Calculated properties

molybdenum (110) (clean starting surface, added sulfur coverage 4.8 nm⁻²), recoil ejection of Mo from the surface, Mo pushed directly away from the surface along its normal, 10 Mo-Mo and 1 Mo-S bonds holding it, 1.83 Å beneath the uppermost atom, 0.84 nm² cell at 0 K
functional: DFT-r2SCAN
mean length of its Mo-Mo bonds to the surface (before the kick): 2.88 Å
length of its Mo-S bond to the surface (before the kick): 2.70 Å
Bader charge of the kicked Mo (before the kick): 0.22 e
mean Bader charge of the Mo bonded to it (before the kick): 0.16 e
mean Bader charge of the S bonded to it (before the kick): -0.81 e